| Compound | Space group | Theory | Result | measured |
|---|---|---|---|---|
| rock-salt KCl | Fm-3m | the Bethe-Salpeter equation (on r2SCAN's bands) | total oscillator strength of the first bright exciton 9.86 per nm³; height of the lowest singlet exciton above the lowest triplet 163.5 meV; binding energy of the lowest singlet exciton by the Bethe-Salpeter equation 1.190 eV; height of the first bright exciton above the lowest singlet 0.000 meV | exciton binding energy = 0.9 eV |
| KTaOBr4 | C2 | the Bethe-Salpeter equation (on r2SCAN's bands) | total oscillator strength of the first bright exciton 0.47 per nm³; height of the lowest singlet exciton above the lowest triplet 399.6 meV; best-polarised oscillator strength of the first bright exciton 1.4 per nm³; binding energy of the lowest singlet exciton by the Bethe-Salpeter equation 1.004 eV; height of the first bright exciton above the lowest singlet 70 meV | - |
| (NO)(ClF4) | I4cm | the Bethe-Salpeter equation (on r2SCAN's bands) | total oscillator strength of the first bright exciton 0.94 per nm³; splitting between the lowest singlet and triplet excitons 294.0 meV; best-polarised oscillator strength of the first bright exciton 1.4 per nm³; binding energy of the lowest singlet exciton by the Bethe-Salpeter equation 1.454 eV; height of the first bright exciton above the lowest singlet 0.000 meV | - |
| rhenium nitride tetrachloride | I4 | the Bethe-Salpeter equation (on r2SCAN's bands) | total oscillator strength of the first bright exciton 3.38 per nm³; height of the lowest singlet exciton above the lowest triplet 477.3 meV; binding energy of the lowest singlet exciton by the Bethe-Salpeter equation 0.849 eV; height of the first bright exciton above the lowest singlet 357 meV | - |
| RbKO | R-3m | the Bethe-Salpeter equation (on r2SCAN's bands) | total oscillator strength of the first bright exciton 1.53 per nm³; best-polarised oscillator strength of the first bright exciton 2.3 per nm³; binding energy of the lowest singlet exciton by the Bethe-Salpeter equation 0.604 eV; height of the first bright exciton above the lowest singlet 266 meV; separation of the lowest singlet from the first that isn't dark 266 meV | - |
| KAs4O6Br | P6/mmm | the Bethe-Salpeter equation (on r2SCAN's bands) | total oscillator strength of the first bright exciton 6.33 per nm³; height of the lowest singlet exciton above the lowest triplet 500.4 meV; binding energy of the lowest singlet exciton by the Bethe-Salpeter equation 0.690 eV; height of the first bright exciton above the lowest singlet 0.000 meV | - |
| PtS2Cl6 | P-1 | the Bethe-Salpeter equation (on r2SCAN's bands) | total oscillator strength of the first bright exciton 0.17 per nm³; height of the lowest singlet exciton above the lowest triplet 424.5 meV; binding energy of the lowest singlet exciton by the Bethe-Salpeter equation 0.854 eV; height of the first bright exciton above the lowest singlet 64 meV | - |
| burnt lime | - | the Bethe-Salpeter equation (on r2SCAN's bands) | total oscillator strength of the first bright exciton 7.84 per nm³; height of the lowest singlet exciton above the lowest triplet 50.5 meV; best-polarised oscillator strength of the first bright exciton 7.8 per nm³; binding energy of the lowest singlet exciton by the Bethe-Salpeter equation 0.586 eV; height of the first bright exciton above the lowest singlet 9 meV | - |
| TlCdBrF2 | P4mm | the Bethe-Salpeter equation (on r2SCAN's bands) | total oscillator strength of the first bright exciton 3.02 per nm³; height of the lowest singlet exciton above the lowest triplet 165.2 meV; binding energy of the lowest singlet exciton by the Bethe-Salpeter equation 0.853 eV; height of the first bright exciton above the lowest singlet 0.000 meV | - |
| Ca(OH)F | P21/m | the Bethe-Salpeter equation (on r2SCAN's bands) | total oscillator strength of the first bright exciton 2.17 per nm³; height of the lowest singlet exciton above the lowest triplet 197.3 meV; best-polarised oscillator strength of the first bright exciton 6.5 per nm³; binding energy of the lowest singlet exciton by the Bethe-Salpeter equation 1.214 eV; height of the first bright exciton above the lowest singlet 0.000 meV; separation of the lowest singlet from the first that isn't dark 0.000 meV | - |
| lithium cyanate | R3m | the Bethe-Salpeter equation (on r2SCAN's bands) | total oscillator strength of the first bright exciton 0.54 per nm³; best-polarised oscillator strength of the first bright exciton 0.8 per nm³; height of the lowest singlet exciton above the lowest triplet 850.8 meV | - |
| AgScCr2O8·2H2O | P-1 | the Bethe-Salpeter equation (on r2SCAN's bands) | total oscillator strength of the first bright exciton 0.12 per nm³; height of the lowest singlet exciton above the lowest triplet 148.4 meV; best-polarised oscillator strength of the first bright exciton 0.4 per nm³; binding energy of the lowest singlet exciton by the Bethe-Salpeter equation 1.049 eV; separation of the first bright exciton from the lowest singlet 87 meV | - |
| K2AgVS4 | Fddd | the Bethe-Salpeter equation (on r2SCAN's bands) | total oscillator strength of the first bright exciton 0.12 per nm³; height of the lowest singlet exciton above the lowest triplet 148.3 meV; best-polarised oscillator strength of the first bright exciton 0.4 per nm³; binding energy of the lowest singlet exciton by the Bethe-Salpeter equation 0.949 eV; height of the first bright exciton above the lowest singlet 269 meV; separation of the lowest singlet from the first that isn't dark 235 meV | - |
| monoclinic hafnium(IV) oxide | P21/c | the Bethe-Salpeter equation (on r2SCAN's bands) | total oscillator strength of the first bright exciton 1.09 per nm³; height of the lowest singlet exciton above the lowest triplet 46.0 meV; best-polarised oscillator strength of the first bright exciton 3.3 per nm³; binding energy of the lowest singlet exciton by the Bethe-Salpeter equation 0.591 eV; height of the first bright exciton above the lowest singlet 0.000 meV; separation of the lowest singlet from the first that isn't dark 0.000 meV | - |
| InAlP2S8 | P222 | the Bethe-Salpeter equation (on r2SCAN's bands) | total oscillator strength of the first bright exciton 0.22 per nm³; height of the lowest singlet exciton above the lowest triplet 325.0 meV; best-polarised oscillator strength of the first bright exciton 0.7 per nm³; binding energy of the lowest singlet exciton by the Bethe-Salpeter equation 0.905 eV; height of the first bright exciton above the lowest singlet 204 meV | - |
| tetragonal potassium antimony hexafluoride | P42/mcm | the Bethe-Salpeter equation (on r2SCAN's bands) | total oscillator strength of the first bright exciton 0.15 per nm³; height of the lowest singlet exciton above the lowest triplet 363.5 meV; best-polarised oscillator strength of the first bright exciton 0.4 per nm³; binding energy of the lowest singlet exciton by the Bethe-Salpeter equation 3.267 eV; height of the first bright exciton above the lowest singlet 493 meV | - |
| stolzite (lead tungsten oxide) | - | the Bethe-Salpeter equation (on r2SCAN's bands) | total oscillator strength of the first bright exciton 5.20 per nm³; height of the lowest singlet exciton above the lowest triplet 132.7 meV; binding energy of the lowest singlet exciton by the Bethe-Salpeter equation 0.572 eV; height of the first bright exciton above the lowest singlet 0.000 meV | - |
| KAgCrO4 | P63 | the Bethe-Salpeter equation (on r2SCAN's bands) | total oscillator strength of the first bright exciton 0.38 per nm³; height of the lowest singlet exciton above the lowest triplet 268.5 meV; best-polarised oscillator strength of the first bright exciton 0.6 per nm³; binding energy of the lowest singlet exciton by the Bethe-Salpeter equation 1.512 eV; height of the first bright exciton above the lowest singlet 1 meV | - |
| zirconium chloride | P2/c | the Bethe-Salpeter equation (on r2SCAN's bands) | total oscillator strength of the first bright exciton 0.12 per nm³; height of the lowest singlet exciton above the lowest triplet 256.1 meV; binding energy of the lowest singlet exciton by the Bethe-Salpeter equation 2.023 eV; height of the first bright exciton above the lowest singlet 504 meV | - |
| Cs3H(SH)2 | C2/m | the Bethe-Salpeter equation (on r2SCAN's bands) | total oscillator strength of the first bright exciton 0.23 per nm³; height of the lowest singlet exciton above the lowest triplet 273.0 meV; best-polarised oscillator strength of the first bright exciton 0.7 per nm³; binding energy of the lowest singlet exciton by the Bethe-Salpeter equation 0.564 eV; height of the first bright exciton above the lowest singlet 117 meV; separation of the lowest singlet from the first that isn't dark 117 meV | - |
| vacancy-ordered double perovskite cesium hexachlorotellurate(IV) | Fm-3m | the Bethe-Salpeter equation (on r2SCAN's bands) | total oscillator strength of the first bright exciton 1.40 per nm³; height of the lowest singlet exciton above the lowest triplet 1052.8 meV; binding energy of the lowest singlet exciton by the Bethe-Salpeter equation 0.845 eV; height of the first bright exciton above the lowest singlet 0.000 meV | - |
| NaH2SI | Pmma | the Bethe-Salpeter equation (on r2SCAN's bands) | total oscillator strength of the first bright exciton 8.33 per nm³; height of the lowest singlet exciton above the lowest triplet 548.9 meV; binding energy of the lowest singlet exciton by the Bethe-Salpeter equation 1.570 eV; height of the first bright exciton above the lowest singlet 724 meV | - |
| aluminium thiophosphate | P-42c | the Bethe-Salpeter equation (on r2SCAN's bands) | total oscillator strength of the first bright exciton 0.51 per nm³; height of the lowest singlet exciton above the lowest triplet 323.4 meV; best-polarised oscillator strength of the first bright exciton 1.5 per nm³; binding energy of the lowest singlet exciton by the Bethe-Salpeter equation 1.202 eV; height of the first bright exciton above the lowest singlet 629 meV | - |
| yttrium tribromide | R-3 | the Bethe-Salpeter equation (on r2SCAN's bands) | total oscillator strength of the first bright exciton 0.80 per nm³; height of the lowest singlet exciton above the lowest triplet 77.1 meV; best-polarised oscillator strength of the first bright exciton 1.2 per nm³; binding energy of the lowest singlet exciton by the Bethe-Salpeter equation 1.211 eV; height of the first bright exciton above the lowest singlet 219 meV | - |
| caesium diuranate | C2/m | the Bethe-Salpeter equation (on r2SCAN's bands) | total oscillator strength of the first bright exciton 0.52 per nm³; height of the lowest singlet exciton above the lowest triplet 640.9 meV; binding energy of the lowest singlet exciton by the Bethe-Salpeter equation 1.287 eV; height of the first bright exciton above the lowest singlet 354 meV | - |
| K2NaLuCl6 | Fm-3m | the Bethe-Salpeter equation (on r2SCAN's bands) | total oscillator strength of the first bright exciton 0.40 per nm³; height of the lowest singlet exciton above the lowest triplet 373.1 meV; best-polarised oscillator strength of the first bright exciton 0.4 per nm³; binding energy of the lowest singlet exciton by the Bethe-Salpeter equation 2.154 eV; height of the first bright exciton above the lowest singlet 167 meV; separation of the lowest singlet from the first that isn't dark 167 meV | - |
| NaTlF4 | P4/mmm | the Bethe-Salpeter equation (on r2SCAN's bands) | total oscillator strength of the first bright exciton 2.91 per nm³; height of the lowest singlet exciton above the lowest triplet 142.5 meV; best-polarised oscillator strength of the first bright exciton 4.4 per nm³; binding energy of the lowest singlet exciton by the Bethe-Salpeter equation 1.006 eV; height of the first bright exciton above the lowest singlet 527 meV | - |
| alpha-lithium metagallate | - | the Bethe-Salpeter equation (on r2SCAN's bands) | total oscillator strength of the first bright exciton 1.08 per nm³; height of the lowest singlet exciton above the lowest triplet 90.0 meV; binding energy of the lowest singlet exciton by the Bethe-Salpeter equation 0.501 eV; height of the first bright exciton above the lowest singlet 106 meV | - |
| monoclinic caesium tin chloride | - | the Bethe-Salpeter equation (on r2SCAN's bands) | total oscillator strength of the first bright exciton 2.73 per nm³; height of the lowest singlet exciton above the lowest triplet 452.8 meV; best-polarised oscillator strength of the first bright exciton 8.2 per nm³; binding energy of the lowest singlet exciton by the Bethe-Salpeter equation 0.688 eV; height of the first bright exciton above the lowest singlet 0.000 meV; separation of the lowest singlet from the first that isn't dark 0.000 meV | - |
| TiP2O6F2 | P-3m1 | the Bethe-Salpeter equation (on r2SCAN's bands) | total oscillator strength of the first bright exciton 0.44 per nm³; height of the lowest singlet exciton above the lowest triplet 33.3 meV; best-polarised oscillator strength of the first bright exciton 0.7 per nm³; binding energy of the lowest singlet exciton by the Bethe-Salpeter equation 1.341 eV; height of the first bright exciton above the lowest singlet 556 meV | - |
| strontium chloride hydroxide | P63mc | the Bethe-Salpeter equation (on r2SCAN's bands) | total oscillator strength of the first bright exciton 6.89 per nm³; height of the lowest singlet exciton above the lowest triplet 247.8 meV; best-polarised oscillator strength of the first bright exciton 10.3 per nm³; binding energy of the lowest singlet exciton by the Bethe-Salpeter equation 0.919 eV; height of the first bright exciton above the lowest singlet 0.000 meV; separation of the lowest singlet from the first that isn't dark 0.000 meV | - |
| CsRbCl2 | Pmma | the Bethe-Salpeter equation (on r2SCAN's bands) | total oscillator strength of the first bright exciton 2.48 per nm³; height of the lowest singlet exciton above the lowest triplet 143.1 meV; best-polarised oscillator strength of the first bright exciton 7.4 per nm³; binding energy of the lowest singlet exciton by the Bethe-Salpeter equation 0.932 eV; height of the first bright exciton above the lowest singlet 42 meV; separation of the lowest singlet from the first that isn't dark 42 meV | - |